Computed values

Compound, Case, Method, Remark, ZPE [eV]
gaseous WCl5(NEt2)⁺, "doublet, cation of: pentachloro(diethylamido)tungsten", ωB97X-D3(BJ), the ion is at best metastable, 4.022